DFT-HSE06 predicts that the lithium indium chloride Li2InCl3 (Immm, No. 71) (remark: without LO-TO splitting) has a highest-frequency Γ mode without LO–TO splitting of 337 cm-1. LAK predicts that CuAl3N2S2 (P-4m2, No. 115) has an atomic volume of 14.2 Å³ per atom. DFT-HSE06 gives Cu2CdSiSe4 (Pmn21) (+2% uniaxial strain along [010]) an atomic volume of 23.0 Å³ per atom. DFT-r2SCAN gives TiNbO4 (I-4m2) (-1% uniaxial strain along [001]) a density of states N(E) averaged over approximately EF ± 0.2 eV of 0.412 states/eV per atom, a spin polarization around the Fermi energy of 74.55 %, a max. atomic spin moment ms of 0.432 μ_B, a strain energy of 0.415 meV atom⁻¹ and a σ_uniaxial (tensile > 0) of -1.151 GPa. PET-OMAD-S (machine-learned potential) gives the magnesium vanadium sulfide MgV2S6 (C2/m, No. 12) ((001) biaxial strain, ε = +3%) an atomic volume of 23.2 Å³ per atom. PBEsol+SOC gives intermetallic MgZr3 (Pm-3m, No. 221) (remark: doubtful) a ⟨vF⟩ of 2.257 10⁵ m/s. DFT-PBEsol gives SrMgPt2Al (I-4m2) a ΔHf of -0.84 eV atom⁻¹. PET-OMAD-S (machine-learned potential) gives intermetallic MgCd3Pt4In4 (P-43m, No. 215) a B0 of 94 GPa.